According to hybrid DFT (HSE06), monoclinic InVF3 (C2/m) has a theoretical band-gap energy of 0.0 eV.
At the hybrid DFT (HSE06) level, P_C in monoclinic Ge3SiC (C2/m) (1-in-6 replacement) shows a ΔE_sub of -1.9 eV.
According to DFT (LDA), hexagonal CaSb (P63/mmc) has a volume per atom of 30 Å³/atom.
At the DFT (LDA) level, orthorhombic barium stannate (Pnma) (remark: doubtful: it includes the strain energy of another functional's geometry) shows a ΔEf of -2.5 eV atom⁻¹.
According to DFT (r2SCAN), a (010) film of Sr5Si4 (about 7 Å thick, with Ba for the outermost Sr) has an electron work function of 2.8 eV.
At the hybrid DFT (HSE06) level, the (110) surface plane of tetragonal Ir2TaTi (P4/mmm) (6.1 Å thick layer) shows an electron work function of 4.5 eV.
At the hybrid DFT (HSE06) level, a neutral Al-on-Se antisite in AlSeO4F (P-1) (28-atom cell, from the pure elements) (remark: doubtful: it includes the strain energy of another functional's geometry) shows an E_form of 0.0 eV.
At the DFT (r2SCAN) level, In_Ga (next to 4 N) in rhombohedral Ga2NP (R3m) (1-in-16 replacement) shows a lattice parameter a of 3.549 Å, a unit-cell edge length c of 34.93 Å, a mean distance between the dopant and its 4 nearest neighbours of 2.218 Å and a relative change in volume per atom of 1.696 %.
According to PET-MAD-S 1.6 (machine-learned potential), the (100) surface plane of tetragonal InLaOSe2 (P4/nmm) (8.2 Å thick layer) has a γ_surf of 0.5 J/m^2.
At the DFT (r2SCAN) level, tetragonal AuTaHf2 (P4/mmm) shows a lattice parameter a of 3.291 Å and a unit-cell edge length c of 7.268 Å.
According to DFT (r2SCAN), Re_Hf in AlB2-type hafnium diboride (1-in-8 replacement) has a lattice parameter a of 3.119 Å, a unit-cell edge length c of 3.440 Å, a mean distance between the dopant and its 12 nearest neighbours of 2.477 Å and a relative change in volume per atom of -1.989 %.
At the DFT (r2SCAN) level, a (110)-oriented film of Al5RhRu4 (around 9 Å thick, {310} surface in the parent cubic setting, substitutional In on the outermost Al sites) shows an electronic density of states near the Fermi level (within about 0.2 eV) of 0.763 states/eV per atom.
At the DFT (r2SCAN) level, the (001) surface of Au5Cu2 (C2/c) (10.8 Å film) (remark: doubtful: the cells may differ in a second way, such as a distortion that only some of them made, so their differences needn't come from the stated change) shows a γ_surf of 1.0 J/m^2.
At the DFT-PBEsol level, a neutral Cr vacancy in Rb2CrF5 (P4/mmm) (32-atom cell, from the pure elements) shows an E_form of 7.7 eV.
At the DFT (r2SCAN) level, InGaAl2B2Sb6 (P1) shows a volume per atom of 26 Å³/atom.
At the DFT (LDA) level, the (110) surface of Zn2CdS3 (Cmc21) (17.5 Å film) shows an ionisation energy of 6.0 eV.
At the PET-MAD-S 1.6 (machine-learned potential) level, the (100) surface of Mg3Ir2Cu (Cmmm) (8.6 Å film) shows a γ_surf of 1.6 J/m^2.
According to SevenNet-l3i5 (machine-learned potential), monoclinic AlPd3PtNi3 (C2/c) has a volume per atom of 14 Å³/atom.
At the DFT (r2SCAN) level, Va_Y (q = 0) (site 2 of 2) in monoclinic HfY2CaP4 (P2/m) (calculated in a cell of 32 atoms) shows a mean radial shift ⟨Δr⟩ of the defect's first neighbours (negative if inward) of -0.037 Å and a maximum host-atom displacement of 0.093 Å.
At the SevenNet-l3i5 (machine-learned potential) level, Ge_Sb (8-fold site) in tetragonal Zr2CuSb3 (P-4m2) (1-in-12 replacement) shows a ΔE_sub of 0.3 eV.
According to hybrid DFT (HSE06), the (100) surface plane of monoclinic SnK2Br4 (C2/m) (6.2 Å thick layer) has a nearest-neighbor distance averaged over all atoms of 3.065 Å, a height difference between the highest and lowest nuclei in the film of 3.948 Å and a minimum nearest-neighbour distance of 3.014 Å.
According to HSE12, tetragonal CuNi2Ti (P4/mmm) has an electronic density of states near the Fermi level (within about 0.2 eV) of 0.235 states/eV per atom and an average electron speed at the Fermi level of 6.719 10⁵ m/s.
At the rSCAN level, tetragonal PbGa2V8Si (I4/mmm) (remark: doubtful: it includes the strain energy of another functional's geometry) shows a formation energy referenced to the P4/mmm phases of V4GaPb and V4GaSi of 46.48 meV/atom.
According to hybrid DFT (HSE06), a neutral K vacancy in K2B2Se7 (P-1) (44-atom cell) has a theoretical widest band gap in the vicinity of the Fermi level of 2.554 eV and a theoretical ε(lowest unoccupied) − ε(highest occupied) of 0.000 eV.